Calculated properties

* calcium aluminum tin oxide CaAl2SnO6 (space group R32), pressurized to 5 GPa: PBE0@PBE calculated Eg^dir 3.538 eV
* Al8Te3Se3S2 (space group Pm), on the lattice of Ga8Te3Se3S2: HSE06@PBE calculated Eg^dir 1.314 eV
* Al2PSb (space group R3m), +1.2% shear strain between [1-100] and [11-20]: PBEsol calculated Eg^dir 0.359 eV
* ordered CdS0.5Se0.5 (space group P3m1), (0001) biaxial strain, ε = -2.4%: PBE0 calculated Eg^dir 2.035 eV
* InAl2As2P (space group P3m1): HSE06+D3(BJ) calculated Eg^dir 2.261 eV
* HfSSe (space group P2/m): HSE06 calculated Eg^dir 1.505 eV
* wurtzite MgO, (10-10) biaxial strain, ε = +2%: PBE calculated Eg^dir 3.360 eV [measured: unstrained MgO (rock-salt, Fm-3m): band gap = 7.8 eV (approximate)]
* PbSiP2 (space group R3m): r2SCAN calculated Eg^dir 1.224 eV